[DFT-HSE06] W4Ta3ReSn4 (Amm2), on the lattice of W4ReMo3Sn4: calculated E_g = 0.0 eV
[HSE12s] La2SiO5 (#15), under biaxial strain of -3% in the (001) plane: calculated E_g = 5.8 eV; vs expt.: La2SiO5 (P21/c): optical gap 4.94 eV (undoped, indirect-allowed Tauc plot, diffuse reflectance)
[revPBE0] LiLa2TaO6 (#14), at a pressure of 3 GPa (remark: doubtful: the step to a band edge, which was taken from another method's bands, may not hold here): calculated E_g = 6.5 eV
[DFT-PBEsol] Pb7S5Se2 (C2/m), +3% biaxial strain in the (001) plane: calculated E_g = 0.0 eV
[GW (G0W0 from r²SCAN)] KMg4PAs2 (P4/mmm): calculated E_g = 2.2 eV
[DFT-HSE06] CaV2O6 (#12): calculated E_g = 4.5 eV
[HISS] Lu2Pd3ZnSi4 (#115): calculated E_g = 0.0 eV
[HSE06+D3(BJ)] C4H5F2NO2 (#14), at a pressure of 3 GPa: calculated E_g = 7.2 eV